First-principles data

Sn3ZnO4 (space group #99), with the lattice vectors of CdSn3O4 / LDA / hole conductivity effective mass (directional harmonic mean) 1.133 mₑ
Mo2SSe2Te (space group P21/m), +1.2% biaxial strain in the (001) plane / vdW-DF-cx / hole conductivity effective mass (directional harmonic mean) 1.012 mₑ
Ge8S3Se4Te (space group #6) / GLLB-SC / hole conductivity effective mass (directional harmonic mean) 0.485 mₑ
InSc3N4 (space group #166), -4.5% strain along [0001], no Poisson relaxation / PBEsol / hole conductivity effective mass (directional harmonic mean) 0.584 mₑ / uniaxial stress (tension positive) -18.81 GPa
LiPO2 (space group #156) / r2SCAN+D3(BJ) / hole conductivity effective mass (directional harmonic mean) 0.540 mₑ
GaAlInB5N8 (space group Pm) / PBEsol (remark: doubtful) / hole conductivity effective mass (directional harmonic mean) 0.989 mₑ
Al2ScInSe6 (space group #8) / LDA (remark: doubtful) / hole conductivity effective mass (directional harmonic mean) 0.813 mₑ
NbTaLi2O6 (space group #148) / PBEsol / hole conductivity effective mass (directional harmonic mean) 1.652 mₑ
Na2H2OSe (space group Pm) / LDA (remark: doubtful) / hole conductivity effective mass (directional harmonic mean) 0.922 mₑ
TiHfPb2S6 (space group #25) / PBE+U (remark: doubtful) / hole conductivity effective mass (directional harmonic mean) 0.579 mₑ
cubic SrF2 (space group #225), (110) plane strained biaxially by -0.8% / PBEsol (remark: doubtful) / hole conductivity effective mass (directional harmonic mean) 2.086 mₑ
Y2ScInN4 (space group R3m) / PBEsol / hole conductivity effective mass (directional harmonic mean) 0.423 mₑ
GeCSe4 (space group #12) / WC (remark: doubtful: the gap is so narrow that the bands may be inverted) / hole conductivity effective mass (directional harmonic mean) 0.919 mₑ
Sc2Ge2Te5 (space group #164), [11-20] axis strained uniaxially by +0.5% / rev-vdW-DF2 (remark: doubtful) / hole conductivity effective mass (directional harmonic mean) 0.609 mₑ
Pb2ZrTiO6 (space group Amm2) / PBE (remark: doubtful) / hole conductivity effective mass (directional harmonic mean) 0.599 mₑ
GeSi5N8 (space group #82), +2% biaxial strain in (110), no Poisson relaxation / LDA (remark: doubtful) / hole conductivity effective mass (directional harmonic mean) 1.360 mₑ
BaSrZr2O6 (space group P4/mmm), -1.5% biaxial strain in the (001) plane / PBEsol (remark: doubtful) / hole conductivity effective mass (directional harmonic mean) 1.218 mₑ
SnGeSi2O8 (space group #47) / LDA / hole conductivity effective mass (directional harmonic mean) 1.308 mₑ
Ba3O2Te (space group #139) / PBEsol / hole conductivity effective mass (directional harmonic mean) 0.300 mₑ
BeSrO2 (space group #63) / r2SCAN+D4 / hole conductivity effective mass (directional harmonic mean) 1.367 mₑ
ZrHf2GeO8 (space group #8), with the lattice vectors of Hf2TiGeO8 / r2SCAN (remark: doubtful) / hole conductivity effective mass (directional harmonic mean) 4.670 mₑ
SnGeN2 (space group #46), (010) plane strained biaxially by -3% / PBEsol / hole conductivity effective mass (directional harmonic mean) 0.574 mₑ
AlGaO3 (space group #161), (0001) plane strained biaxially by -0.8% / GLLB-SC / hole conductivity effective mass (directional harmonic mean) 1.870 mₑ
Cd2Zn2Se3Te (space group Pm) / PBEsol / hole conductivity effective mass (directional harmonic mean) 0.188 mₑ